The recoil ejection of F from the surface of hydrogen-terminated silicon (110) surface (one H per topmost atom) after replacing 4.8 hydrogen atoms per square nanometer with fluorine (F atom 0.01 Å below the topmost atom, with 1 F-Si bond to the surface, 7.096 eV recoil along the outward surface normal, 1.25 nm² cell, 0 K, single trajectory) was studied in r2SCAN molecular dynamics, where its maximum force opposing ejection of the F atom equals 3.64 eV/Å, its outward z-displacement of F at max. force equals 0.62 Å, its exit angle relative to the surface normal as the fluorine breaks free equals 29 deg, its lateral translational energy of F upon detachment from the surface equals 0.23 eV, its instantaneous kinetic energy of the substrate atoms as the F breaks clear equals 0.33 eV and its largest slab-atom displacement at the moment the ejected F comes clear equals 0.55 Å.

Within r2SCAN+rVV10 + harmonic transition-state theory on rescaled rev-vdW-DF2 geometries and vibrations, diffusion of subsurface N toward the Mo(100) surface (most weakly bound atom of a 5.0 atoms/nm² N adlayer (4 per cell), the rest remaining adsorbed, from its most stable site at a depth of 2.15–4.3 Å to its most stable subsurface site within 2.15 Å of the surface) (remark: not checked against measurements) is found to have a log10 of the rate coefficient in 1/s at 200 °C of -11.4, a log10 of the rate coefficient in 1/s at 300 °C of -7.1 and a log10 of the rate coefficient in 1/s at 400 °C of -4.1.